Calculated properties

| Crystal | System | Functional | Result |
|---|---|---|---|
| [GaF2(OH)(H2O)3] in aqueous solution | singlet with an octahedral ligand arrangement | B3LYP-D4/C-PCM with no outer waters | Ga-F distance 1.866 Å; bond distance between gallium and the hydroxyl oxygen 1.869 Å; r_min(Ga–O_water) 2.109 Å; d_max(Ga–OH2) 2.192 Å |
| monocation [GaF(OH)(H2O)4]⁺ in water solution | singlet with an octahedral ligand arrangement | B3LYP-D4/C-PCM with no outer waters | Ga-F distance 1.844 Å; bond distance between gallium and the hydroxyl oxygen 1.853 Å; r_min(Ga–O_water) 2.068 Å; d_max(Ga–OH2) 2.090 Å |
| aqueous [GaF2(H2O)4]⁺ | octahedral, singlet | B3LYP-D4/C-PCM with no outer waters | Ga-F distance 1.836 Å; r_min(Ga–O_water) 2.052 Å; d_max(Ga–OH2) 2.061 Å |